DFT results

WSe2, sheet | optB86b-vdW | heat of formation: -0.38 eV atom⁻¹
hexagonal WVSe$_2$Te$_2$ [P$\bar{6}$m2, hexagonal] | r2SCAN (remark: doubtful: it includes the strain energy of another functional's geometry) | heat of formation: -0.47 eV atom⁻¹